r2SCAN+rVV10 with independent particles and HSE06's gap predicts that Na<sub>2</sub>WO<sub>4</sub> (sodium tungsten oxide) in C2/c (gap: HSE06, wavelength: 278, thickness: 500) has a spread of the onset of absorption between polarisations of 0.03 eV, an absorption coefficient at 278 nm of 0.00 per μm, a limiting solar efficiency of a film 500 nm thick of 0.0 %, an electronic permittivity by independent particles of 3.61 and a Abbe number of 30.7.